[TM] In4PTe3 in No. 221 (remark: doubtful: the cell and its end members may not have kept one structure): energy of mixing from InTe and InP in the Fm-3m structure = 83.59 meV/atom
[HSE06] In4P3Te in No. 221 (remark: doubtful: it includes the strain energy of another functional's geometry): energy of mixing from InTe and InP in the Fm-3m structure = 81.34 meV/atom